At the DD-RSH-CAM with spin-orbit coupling level, monoclinic ZnSiAsP (space group Cc) shows a calculated excess of the least direct gap over the band gap by DD-RSH-CAM of 0.00 eV. At the DD-RSH-CAM with spin-orbit coupling level, calcium ferrite-type SrSc2O4 shows a calculated excess of the least direct gap over the band gap by DD-RSH-CAM of 0.00 eV. According to DD-RSH-CAM with spin-orbit coupling, LaBiO3 (space group R3c) has a calculated excess of the least direct gap over the band gap by DD-RSH-CAM of 0.04 eV. At the DD-RSH-CAM with spin-orbit coupling level, tetragonal BaC4O4 (space group I4/mcm) shows a calculated excess of the least direct gap over the band gap by DD-RSH-CAM of 0.08 eV. At the DD-RSH-CAM with spin-orbit coupling level, chalcopyrite CdSiAs2 (space group I-42d) shows a calculated excess of the least direct gap over the band gap by DD-RSH-CAM of 0.00 eV. At the DD-RSH-CAM with spin-orbit coupling level, tetragonal Ag2AlBS4 (space group I-4) shows a calculated excess of the least direct gap over the band gap by DD-RSH-CAM of 0.19 eV. According to DD-RSH-CAM with spin-orbit coupling, orthorhombic CaGa2Te4 (space group Cccm) has a calculated excess of the least direct gap over the band gap by DD-RSH-CAM of 0.27 eV. At the DD-RSH-CAM with spin-orbit coupling level, orthorhombic YF3 shows a calculated excess of the least direct gap over the band gap by DD-RSH-CAM of 0.00 eV. According to DD-RSH-CAM with spin-orbit coupling, monoclinic Ag2ZnSiSeS3 (space group Cm) has a calculated excess of the least direct gap over the band gap by DD-RSH-CAM of 0.15 eV. According to DD-RSH-CAM with spin-orbit coupling, M-fergusonite LuNbO4 has a calculated excess of the least direct gap over the band gap by DD-RSH-CAM of 0.11 eV. According to DD-RSH-CAM with spin-orbit coupling, monoclinic Ba2GeSi3O10 (space group P21) has a calculated excess of the least direct gap over the band gap by DD-RSH-CAM of 0.09 eV. According to DD-RSH-CAM with spin-orbit coupling, Na2ZrSe3 (space group C2/m) has a calculated excess of the least direct gap over the band gap by DD-RSH-CAM of 0.26 eV. According to DD-RSH-CAM with spin-orbit coupling, YTa7O19 (space group P-6c2) has a calculated excess of the least direct gap over the band gap by DD-RSH-CAM of 0.08 eV. According to DD-RSH-CAM with spin-orbit coupling, orthorhombic Sr2Y2O5 (space group Pbam) has a calculated excess of the least direct gap over the band gap by DD-RSH-CAM of 0.13 eV. At the DD-RSH-CAM with spin-orbit coupling level, cotunnite HfO2 (space group Pnma) shows a calculated excess of the least direct gap over the band gap by DD-RSH-CAM of 0.00 eV. At the DD-RSH-CAM with spin-orbit coupling level, monoclinic BiBO3 (space group P21/c) shows a calculated excess of the least direct gap over the band gap by DD-RSH-CAM of 0.04 eV. At the DD-RSH-CAM with spin-orbit coupling level, tetragonal ScAsO4 (space group I41/a) shows a calculated excess of the least direct gap over the band gap by DD-RSH-CAM of 0.23 eV. At the DD-RSH-CAM with spin-orbit coupling level, hexagonal CaIn2P2 (space group P63/mmc) shows a calculated excess of the least direct gap over the band gap by DD-RSH-CAM of 0.08 eV. According to DD-RSH-CAM with spin-orbit coupling, γ-InSe has a calculated excess of the least direct gap over the band gap by DD-RSH-CAM of 0.00 eV. At the DD-RSH-CAM with spin-orbit coupling level, rock-salt LiBr (space group Fm-3m) shows a calculated excess of the least direct gap over the band gap by DD-RSH-CAM of 0.00 eV. At the DD-RSH-CAM level, zircon ScVO4 shows a calculated excess of the least direct gap over the band gap by DD-RSH-CAM of 0.00 eV. At the DD-RSH-CAM with spin-orbit coupling level, monoclinic Li2Ga7 (space group Cm) shows a calculated excess of the least direct gap over the band gap by DD-RSH-CAM of 0.62 eV. At the DD-RSH-CAM with spin-orbit coupling level, trigonal Ca3Ta6O11 (space group P-3m1) shows a calculated excess of the least direct gap over the band gap by DD-RSH-CAM of 0.48 eV. According to DD-RSH-CAM with spin-orbit coupling, CNAS (Ca3Al3NbSi2O14) has a calculated excess of the least direct gap over the band gap by DD-RSH-CAM of 0.12 eV.